Computed values

| crystal | symmetry | case | theory | result |
|---|---|---|---|---|
| YScCu₂O₄ | No. 164 | ε_biax = -1.2% in the (0001) plane | TASK | conduction-band effective mass 0.98 m_0 |
| NbRuCoGa | No. 216 | in the NbRuCoAl lattice | PET-OMat-S (machine-learned potential) | vL (polycrystal) 5.489 km/s; shear sound speed (polycrystalline) 2.546 km/s; elastic-constant Debye temperature TD 352.4 K |